Computed values

| Crystal | Space group | Functional | Remark | Result |
|---|---|---|---|---|
| MgAs2Se4 | R-3m, No. 166 | r2SCAN+rVV10 | - | elastic constant (C11) 110 GPa; elastic constant (C12) 37.5 GPa; elastic constant (C13) 20.5 GPa; elastic constant (C33) 45.2 GPa; elastic constant (C44) 17.8 GPa; elastic constant (C14) 3.8 GPa |
| C14H32Br6P2Se | P-1, No. 2 | r2SCAN+rVV10 | - | electrons per atom (filled shells, Br 4p) 5.3; band centre from the valence band top (filled shells, Br 4p) -2.45 eV |
| Ag2ZnCl5 | C2/c, No. 15 | r2SCAN+rVV10 | - | mean Bader basin volume (Ag) 19.0 Å³; mean Bader basin volume (Zn) 12.6 Å³; mean Bader basin volume (Cl) 29.2 Å³ |
| PdTe2 | Cmce, No. 64 | r2SCAN+rVV10 | - | colour CIELAB (L*) 86; colour CIELAB (a*) -1; colour CIELAB (b*) 3; colour CIELAB (C*) 3 |
| Sc4NiIr2 | R-3m | r2SCAN | - | bulk modulus 126 GPa |
| C8H9BrN2O | P21, No. 4 | r2SCAN+rVV10 | - | electron density of states mass 2.9 m_e; effective density of conduction states at 300 K 1.2e+20 per cm³; distance to the next conduction band 0.20 eV; hole mass 3.7 m_e; hole density of states mass 8.5 m_e; effective density of valence states at 300 K 6.2e+20 per cm³ |
| Sr6SnGe2 | Immm, No. 71 | r2SCAN | - | resistivity times mean free path along worst axis 295 ×10⁻¹⁶ Ω m²; spin polarisation of current -7 % |
| Sb2O(SO4)2 | P41212, No. 92 | r2SCAN + spin-orbit coupling | - | valence spin splitting 0.00 meV; conduction spin splitting 37 meV |
| Pr2CrO6 | C2/c, No. 15 | HSE06 | 4f levels left out | calculated least direct gap 3.10 eV |
| C10H9ClCuN2O5 | C2/m, No. 12 | r2SCAN+rVV10 | - | mean Bader charge (N) -1.32 e; mean Bader charge (H) 0.16 e; mean Bader charge (Cu) 1.19 e; mean Bader charge (C) 0.21 e; mean Bader charge (O) -1.07 e; mean Bader charge (Cl) 3.29 e |
| Y2RhAu3Ga4 | P-4m2, No. 115 | r2SCAN | - | electrons per atom (filled shells, Y 4d) 2.0; band centre from the Fermi level (filled shells, Y 4d) -2.62 eV; electrons per atom (filled shells, Rh 4d) 8.4; band centre from the Fermi level (filled shells, Rh 4d) -2.53 eV; electrons per atom (filled shells, Au 5d) 9.5; band centre from the Fermi level (filled shells, Au 5d) -5.61 eV |
| LiCrV(PO4)2F2 | P1, No. 1 | r2SCAN+U shifted to the HSE06 gap | - | refractive index at 589 nm (at 59° from c) 1.77; refractive index at 589 nm (at 24° from b) 1.86; refractive index at 589 nm (at 36° from a) 2.20 |